LiNiTiO₄ (space group Imma), temperature: 300 / Boltzmann equation in r²SCAN+U / mode-averaged phonon linewidth normalized by frequency at 300 K in r2SCAN with a Hubbard U correction: 3.7 % / wave-like tunneling fraction of the lattice thermal conductivity at 300 K from the Boltzmann transport equation with r2SCAN+U: 9.10 %
Gd₃CuO₆ (space group P1̄), temperature: 300 / Boltzmann equation in r²SCAN+U / mode-averaged phonon linewidth normalized by frequency at 300 K in r2SCAN with a Hubbard U correction: 2.6 % / wave-like tunneling fraction of the lattice thermal conductivity at 300 K from the Boltzmann transport equation with r2SCAN+U: 12.89 %
SnVO₄ (space group P4̄2₁m), temperature: 300 / Boltzmann equation in r²SCAN+U / mode-averaged phonon linewidth normalized by frequency at 300 K in r2SCAN with a Hubbard U correction: 2.5 % / wave-like tunneling fraction of the lattice thermal conductivity at 300 K from the Boltzmann transport equation with r2SCAN+U: 6.57 %
Ti₂VO₄ (space group C2/c), temperature: 300 / Boltzmann equation in r²SCAN+U / mode-averaged phonon linewidth normalized by frequency at 300 K in r2SCAN with a Hubbard U correction: 1.3 % / fraction of the lattice thermal conductivity from wave-like tunneling at 300 K in r2SCAN with a Hubbard U correction: 4.25 %
MnZrO₃ (space group R3̄), temperature: 300 / Boltzmann equation in r²SCAN+U / mode-averaged phonon linewidth normalized by frequency at 300 K in r2SCAN with a Hubbard U correction: 2.7 % / wave-like tunneling fraction of the lattice thermal conductivity at 300 K from the Boltzmann transport equation with r2SCAN+U: 6.17 %
cupromolybdite (Cu₃Mo₂O₉) / Boltzmann equation in r²SCAN+U / mode-averaged phonon linewidth normalized by frequency at 300 K in r2SCAN with a Hubbard U correction: 12.6 %
Cu₂NiSiO₅ (space group C2/c), temperature: 300 / Boltzmann equation in r²SCAN+U / mode-averaged phonon linewidth normalized by frequency at 300 K in r2SCAN with a Hubbard U correction: 3.3 % / fraction of the lattice thermal conductivity from wave-like tunneling at 300 K in r2SCAN with a Hubbard U correction: 16.52 %
murdochite-type Ni₆MnO₈ (space group Fm3̄m), temperature: 300 / Boltzmann equation in r²SCAN+U / mode-averaged phonon linewidth normalized by frequency at 300 K in r2SCAN with a Hubbard U correction: 1.6 % / wave-like tunneling fraction of the lattice thermal conductivity at 300 K from the Boltzmann transport equation with r2SCAN+U: 2.93 %
CuMgV₂O₇ (space group Cc), temperature: 300 / Boltzmann equation in r²SCAN+U / mode-averaged phonon linewidth normalized by frequency at 300 K in r2SCAN with a Hubbard U correction: 4.6 % / fraction of the lattice thermal conductivity from wave-like tunneling at 300 K in r2SCAN with a Hubbard U correction: 38.8 %
Mg₃₀ZnNiO₃₂ (space group P4/mmm) / Boltzmann equation in r²SCAN+U / mode-averaged phonon linewidth normalized by frequency at 300 K in r2SCAN with a Hubbard U correction: 0.8 %
KO3 (space group I4/mcm) / Boltzmann equation in r²SCAN+U / mode-averaged phonon linewidth normalized by frequency at 300 K in r2SCAN with a Hubbard U correction: 78.5 %
Mg₄VO₅ (space group R3̄m), temperature: 300 / Boltzmann equation in r²SCAN+U / mode-averaged phonon linewidth normalized by frequency at 300 K in r2SCAN with a Hubbard U correction: 0.7 % / wave-like tunneling fraction of the lattice thermal conductivity at 300 K from the Boltzmann transport equation with r2SCAN+U: 1.94 %
Nd₂MnPdO₆ (space group P2₁/c), temperature: 300 / Boltzmann equation in r²SCAN+U / mode-averaged phonon linewidth normalized by frequency at 300 K in r2SCAN with a Hubbard U correction: 2.3 % / fraction of the lattice thermal conductivity from wave-like tunneling at 300 K in r2SCAN with a Hubbard U correction: 9.76 %
CuNiV₄O₁₂ (space group P1̄), temperature: 300 / Boltzmann equation in r²SCAN+U / mode-averaged phonon linewidth normalized by frequency at 300 K in r2SCAN with a Hubbard U correction: 3.6 % / wave-like tunneling fraction of the lattice thermal conductivity at 300 K from the Boltzmann transport equation with r2SCAN+U: 15.41 %
Y₂MnFeO₆ (space group P2₁/c), temperature: 300 / Boltzmann equation in r²SCAN+U / mode-averaged phonon linewidth normalized by frequency at 300 K in r2SCAN with a Hubbard U correction: 2.2 % / wave-like tunneling fraction of the lattice thermal conductivity at 300 K from the Boltzmann transport equation with r2SCAN+U: 10.13 %
LiVSiO₄ (space group Pnma), temperature: 300 / Boltzmann equation in r²SCAN+U / mode-averaged phonon linewidth normalized by frequency at 300 K in r2SCAN with a Hubbard U correction: 2.2 % / fraction of the lattice thermal conductivity from wave-like tunneling at 300 K in r2SCAN with a Hubbard U correction: 8.05 %
Cu2MoO5 (space group C2/m) / Boltzmann equation in r²SCAN+U / mode-averaged phonon linewidth normalized by frequency at 300 K in r2SCAN with a Hubbard U correction: 5.1 %
GdTa₃O₉ (space group P2₁/m), temperature: 300 / Boltzmann equation in r²SCAN+U / mode-averaged phonon linewidth normalized by frequency at 300 K in r2SCAN with a Hubbard U correction: 2.0 % / wave-like tunneling fraction of the lattice thermal conductivity at 300 K from the Boltzmann transport equation with r2SCAN+U: 9.59 %
Cu₂VO₃(AsO₄) (space group Cm) / Boltzmann equation in r²SCAN+U / mode-averaged phonon linewidth normalized by frequency at 300 K in r2SCAN with a Hubbard U correction: 17.6 %
NiTiTeO₆ (space group P4₂nm), temperature: 300 / Boltzmann equation in r²SCAN+U / mode-averaged phonon linewidth normalized by frequency at 300 K in r2SCAN with a Hubbard U correction: 1.2 % / wave-like tunneling fraction of the lattice thermal conductivity at 300 K from the Boltzmann transport equation with r2SCAN+U: 2.39 %
YMoO₃ (space group Pnma) / Boltzmann equation in r²SCAN+U / mode-averaged phonon linewidth normalized by frequency at 300 K in r2SCAN with a Hubbard U correction: 6.5 %